DFT results

Calculations on Ti2NbCo8Al (space group Fmmm) (+2% biaxial strain in the (001) plane, other dimensions held) with HSE06 yield a density of states within about 0.4 eV of the Fermi level of 0.423 states/eV per atom. With PBEsol, we obtain for Fe3As2O8 (space group P-1, no. 2) (+1% biaxial strain in the (001) plane) a volume of 12.4 Å³/atom. With RPA@r2SCAN, we obtain for GaAl2BN4 (space group P2/m, no. 10) a formation energy of -0.44 eV/atom. Calculations on In3Ga3N2As4 (space group P3m1) with r²SCAN yield a formation energy of -0.22 eV/atom. Calculations on Ga2Al5Sb7 (space group R3m, no. 160) (+2% biaxial strain in the (0001) plane, other dimensions held) with HSE06 yield a calculated band gap of 0.94 eV. Calculations on CeLi2In (space group P4/mmm, no. 123) with HSE03 yield a calculated band gap of 0.00 eV. Calculations on TaCoPd6 (space group P-6m2, no. 187) with HSE06 (remark: doubtful: it includes the strain energy of another functional's geometry) yield a formation energy of -0.42 eV/atom. With RPA@r2SCAN, we obtain for AlNb2Mo (space group Fm-3m, no. 225) a formation energy of -0.10 eV/atom. Calculations on Au4In (space group Imma, no. 74) with HSE06 yield a density of states within about 0.2 eV of the Fermi level of 0.261 states/eV per atom. With PBEsol, we obtain for Pd5Co2Sn (space group I4/mmm) a density of states within about 0.2 eV of the Fermi level of 0.939 states/eV per atom, a spin polarisation near the Fermi level of -66.74 %, a shear modulus (Hill average) of 68.06 GPa, a Young's modulus (Hill average) of 182.5 GPa, an elastic constant C11 of 261.8 GPa and an elastic constant C12 of 153.1 GPa. With PBEsol, we obtain for LaAu2Hg2 (space group I4/mmm, no. 139) a formation energy of -0.48 eV/atom. Calculations on In2AlSe4 (space group I-4) (+1.5% biaxial strain in the (001) plane) with PBEsol yield a density of states within about 0.2 eV of the Fermi level of 0.326 states/eV per atom, an energy relative to the unstrained cell of 0.640 meV/atom and a mean in-plane stress, positive in tension of 0.213 GPa.